{"formula": "Sc4ZrN5", "sg": "I4/m", "xc": "r²SCAN", "volume [Å³/atom]": 11}
{"formula": "La2CoZnB", "sg": "P4/nmm", "xc": "r²SCAN+rVV10", "bulk modulus [GPa]": 48}
{"formula": "Hf11Ge2N10", "sg": "R-3m", "xc": "r²SCAN", "density [g/cm³]": 12.94, "cohesive energy [eV/atom]": 7.13, "states at Fermi level [per eV per atom]": 0.133}
{"formula": "Lu2S3", "sg": "R-3m", "xc": "r²SCAN+D4", "shear modulus [GPa]": 19, "Young's modulus [GPa]": 48}
{"formula": "Ti2CuAuSi2", "sg": "P-4m2", "case": "(0 0 1)-oriented surface", "xc": "r²SCAN", "surface energy [J/m2]": 1.6}
{"formula": "ordered InAs0.8P0.2", "sg": "Cm", "xc": "r²SCAN", "formation energy [eV/atom]": -0.4}
{"formula": "Li2Si4O9", "sg": "Pbcn", "xc": "HSE06", "calculated least direct gap [eV]": 7.39}
{"formula": "Ca2NiSi3", "sg": "P6/mmm", "xc": "r²SCAN", "bulk modulus [GPa]": 76}
{"formula": "TiNi12Zn3", "sg": "Im-3m", "case": "(1 1 1)-oriented surface", "xc": "r²SCAN", "adsorption energy of whole N2 in r2SCAN [eV]": -0.85}
{"formula": "Ca3Mg2Se5", "sg": "I-4", "xc": "r²SCAN+rVV10", "static permittivity that screens a point charge": 15.3}
{"formula": "MnFeAs", "sg": "F-43m", "xc": "r²SCAN", "bulk modulus [GPa]": 92}
{"formula": "Cu5Al25TeS39", "sg": "P1", "xc": "HSE06", "calculated band gap [eV]": 2.7}